## Be₃Al₂Si₅C₈ in P3m1
HSE06 hybrid DFT results
theoretical least direct gap: 2.47 eV